compound  symmetry  functional  intrinsic coherence length ξ_0 (r²SCAN, SOC-corrected where applicable) [nm]  λ⟨ω²⟩ (r2SCAN, with any SOC correction) [meV²]  logarithmic average phonon frequency ω_log in r2SCAN, including any spin-orbit correction [meV]
palladium ditelluride  P-3m1, trigonal  Eliashberg theory (on r2SCAN's linear response, with PBEsol's spin-orbit correction)  528  77  9.8